Computed values

crystal  case  method  spin density integrated over the atom's Voronoi cell [electrons]
Si (silicon)  Zn-O pair (Zn(Si)–O(i)), charge -1, spin 1/2, about Cs symmetry, nucleus: Si with 4 Si at 2.32 to 2.37 Å, 2.32 Å from the atom with the most spin, mean of 2 alike  DD-PBE0 on HSE06 geometries  0.032